## low-density a-InGaZnO4 model with ρ = 4.75 g·cm⁻³, Zn atom (bonded to 3 O and 1 H; to 3 O without the defect; 1.87 Å from the defect) at interstitial H (charge -1; as H on metal; nearest metals In at 1.9 Å, Zn at 1.9 Å, In at 2.3 Å, Ga at 3.1 Å and In at 3.3 Å)
LAK on r2SCAN geometries results
remark: such values missed their lab check; a learned potential made the glass; usually not the lowest form at this charge; includes a lasting rearrangement of the glass; the sign means little, as η is near 1
⁶⁷Zn NMR quadrupolar coupling parameter C_Q: -36.1 MHz